{"formula": "MgHfZrPd", "sg": "P4mm", "case": "(110) surface, 6.9 Å film", "xc": "DFT-r2SCAN", "work function [eV]": 3.81}
{"formula": "FeSbSe", "sg": "P21/c", "case": "(100) surface, 11.3 Å film", "xc": "DFT (LDA)", "work function [eV]": 4.78}
{"formula": "MnCa2Br6", "sg": "C2/m", "case": "atomically thin sheet, 1 ML", "xc": "optPBE-vdW", "remark": "doubtful: it includes the strain energy of another functional's geometry", "energy of formation [eV/atom]": -1.86}
{"formula": "PtRuP", "sg": "F-43m", "xc": "DFT-PBEsol", "density of states within about 0.2 eV of the Fermi level [states/eV per atom]": 0.336, "mean Fermi velocity [10⁵ m/s]": 8.604, "shear modulus (Hill average) [GPa]": 97.68, "Young's modulus (Hill average) [GPa]": 260.7, "elastic constant C11 [GPa]": 530.8, "elastic constant C12 [GPa]": 127.9}
{"formula": "(001)-oriented PtCaGe surface", "sg": "P2_1/c", "case": "3.5-Å-thick slab", "xc": "PET-OMAD-S (machine-learned potential)", "surface energy [J/m2]": 1.23}
{"formula": "(110)-oriented AuAsTe surface", "sg": "Pnma", "case": "8.5-Å-thick slab", "xc": "N12-SX", "remark": "doubtful: this k-mesh is coarse for a metal", "work function [eV]": 5.02}
{"formula": "In8Al", "case": "(100) film, about 10 Å thick, with Pb for the outermost In", "xc": "optB88-vdW", "work function [eV]": 3.68}
{"formula": "WV", "sg": "Pm-3m", "case": "Zr-on-vanadium substitution (Zr_V), 1 out of 16", "xc": "DFT-r2SCAN", "lattice constant a [Å]": 3.084, "mean distance from the doped site to its 8 nearest neighbours [Å]": 2.744, "change in volume per atom [%]": 1.715}